compound & space group & theory & calculated band gap E$_g$ [eV] \\
\hline
Rb$_2$CrF$_4$ & #14 & r2SCAN+U & 2.76 \\